intermetallic ScZr2Cu2 [I4/mmm, No. 139] by PBEsol, with faces that a learned potential relaxed and DFT didn't -> nanoparticle formation energy ΔEf at a size of 5 nm, using slab models relaxed only with a machine-learned interatomic potential 0.085 eV/atom
Ta8CoSiSb4H2 [I422], face: (0 0 1) by r2SCAN, with faces that a learned potential relaxed and DFT didn't -> nanoparticle formation energy ΔEf at a size of 5 nm, using slab models relaxed only with a machine-learned interatomic potential 0.227 eV/atom
alpha-PbO2 [Pbcn] by r2SCAN, with faces that a learned potential relaxed and DFT didn't -> nanoparticle formation energy ΔEf at a size of 5 nm, using slab models relaxed only with a machine-learned interatomic potential -0.852 eV/atom
vanadium oxide (V2O3) [P2/c, No. 13] by r2SCAN, with faces that a learned potential relaxed and DFT didn't -> nanoparticle formation energy ΔEf at a size of 5 nm, using slab models relaxed only with a machine-learned interatomic potential -2.462 eV/atom